Compound	System	Functional	Remark	H − H(separated reactants) at 298 K [kJ/mol]
reactant complex of the gas-phase oxidative addition Ir(C2H4)(acac) + SiH2Cl2 → IrH(SiHCl2)(C2H4)(acac)	singlet; acac: acetylacetonate	PW6B95-D3(BJ)//ωB97X-D3(BJ)	not checked against measurements	-189.1
pre-reaction complex for the gas-phase abstraction reaction IrH(PF3)4 + CH3 → Ir(PF3)4 + CH4	doublet	PBE0-D3(BJ)//ωB97X-D3(BJ)	not checked against measurements; strong spin-orbit coupling is left out	-5.4
post-reaction complex for the gas-phase ligand metathesis GeCl3CH2CH3 + Zn(C2H5)2 → GeCl2(CH2CH3)2 + Zn(C2H5)Cl	singlet	PBE0-D3(BJ)//ωB97X-D3(BJ)	not checked against measurements	-133.7
reactant complex of the gas-phase protolysis ScCp2Cl + HCOOH → Sc(HCOO)Cp2 + HCl	singlet	ωB97M-V//ωB97X-D3(BJ)	not checked against measurements	-110.4
reactant complex (RC) of the protolysis WOCl4(g) + CH3SH(g) → WO(CH3S)Cl3(g) + HCl(g)	singlet	PBE0-D3(BJ)//ωB97X-D3(BJ)	not checked against measurements	-58.6
intermediate of the gas-phase ligand exchange Rh(EtCp)(CO)2 + AlCl3 → RhCl(CO)2 + Al(EtCp)Cl2	singlet, with both the old and the new bonds	PW6B95-D3(BJ)//ωB97X-D3(BJ)	not checked against measurements	-31.7
post-reaction complex for the gas-phase ligand metathesis W(CH3)2F4 + Al(CH3)3 → W(CH3)3F3 + Al(CH3)2F	singlet	ωB97M-V//ωB97X-D3(BJ)	not checked against measurements	-175.4
post-reactive complex in the gas-phase reaction of RhF5I with HI to give RhF4I2 and HF	doublet	PBE0-D3(BJ)//ωB97X-D3(BJ)	not checked against measurements; spin-contaminated; a ground state's spin is unsure	-217.2